Calculated properties

Compound	Symmetry	System	Theory	Result
double perovskite Ba2CaWO6	Fm-3m	conduction-band electrons	HSE06+SOC	Seebeck coefficient at 900 K and a carrier concentration of 1e+18 cm⁻³ -744 uV/K; Seebeck coefficient at 900 K and a carrier concentration of 1e+19 cm⁻³ -546 uV/K; Seebeck coefficient at 900 K and a carrier concentration of 1e+20 cm⁻³ -349 uV/K; Seebeck coefficient at 900 K and a carrier concentration of 1e+21 cm⁻³ -163 uV/K
MgMnF6	R-3	at 300 K	r2SCAN+U	ω at 50% κph accumulation (100 nm grains) 84 1/cm; ω at 90% κph accumulation (100 nm grains) 327 1/cm
high-pressure clinoenstatite (MgSiO3)	-	mobile holes (h⁺)	HSE06+SOC	Seebeck coefficient at 300 K and a carrier concentration of 1e+18 cm⁻³ 699 uV/K; Seebeck coefficient at 300 K and a carrier concentration of 1e+19 cm⁻³ 501 uV/K; Seebeck coefficient at 300 K and a carrier concentration of 1e+20 cm⁻³ 306 uV/K; Seebeck coefficient at 300 K and a carrier concentration of 1e+21 cm⁻³ 133 uV/K
W2Se3S	P-6m2	at 300 K	r2SCAN+rVV10	median group speed of heat-carrying modes in the direction of best heat conduction 2.3 km s⁻¹; median phonon scattering time for heat-carrying modes in the direction of best heat conduction 62 ps